Simulation summary

We ran PBEsol ΔSCF on r2SCAN+rVV10 geometries on a surface Ir atom (bonded to H and 9 Ir; 1.2 Å below the adsorbate-free surface's top heavy atom; one of 2 alike) beside intact adsorbed Ta(NMe2)5 on Ir(111), with a quarter layer of O in fcc hollows (2×2) (coverage 0.98 per nm²) (remark: its lab check passed, but had no case like this; at best metastable, as a reacted form is lower) and found that its Ir 4f7/2 XPS peak position on a Fermi-referenced binding-energy scale calibrated with one measured line is 60.31 eV and its iridium 4f7/2 core-electron binding energy shift (ΔCEBE) from the same level in the substrate is -0.49 eV.